r2SCAN with HSE06 band edges predicts that AlP(001) with a TaB2 overlayer (remark: this method failed a lab check: a barrier's change between two contacts on one III–V crystal; this method failed a lab check: a barrier's change between two nitrides or other such compounds on Si or Ge) has an n-type Schottky barrier height of 0.552 eV and a p-type Schottky barrier height of 1.71 eV.

r2SCAN+rVV10 predicts that P63/mmc InGaO3(0001) on P-3m1 Nd2O3(01-11), fit 2 has a work of separation of 1.28 J/m2, a shortest interatomic distance across the interface of 1.82 Å and an interfacial dipole energy of -0.121 eV.

r2SCAN+rVV10 gives MoTe2(001) (P2_1/m) deposited on ZrTe5(010) (Cmcm) a work of separation of 0.211 J/m2, a shortest interatomic distance across the interface of 3.68 Å and a V_CPD of 0.0845 eV.

r2SCAN+rVV10 with HSE06 band edges predicts that LaCd(100) (Pm-3m) on ScPdSb(100) (F-43m), coincidence cell 2 (remark: this method failed a lab check: a barrier's change between two metals on one substrate) has an n-type Schottky barrier height of 0.383 eV and a p-type Schottky barrier height of 0.0169 eV.

r²SCAN predicts that Sc on AlAs(001) has an interface energy per unit area of -1.82 J/m2.

r2SCAN+rVV10 predicts that tsumoite (BiTe) has a r2SCAN+rVV10 work of adhesion to MgO(001) of 0.31 J/m2 and a r2SCAN+rVV10 interface energy with MgO(001) of 1.11 J/m2.

r2SCAN+rVV10 predicts that Fm-3m Ir(110) on F-43m CdTe(110) (remark: this method failed a lab check: work of separation) has a work of separation of 2.26 J/m2.

r2SCAN+rVV10 with HSE06 band edges gives P-4m2 CdZnTe2(100) [zincblende (110)] on I-42d CuGaS2(110), fit 2 a valence band offset (film relative to the substrate) of 0.384 eV and a conduction band offset (film relative to the substrate) of -0.270 eV.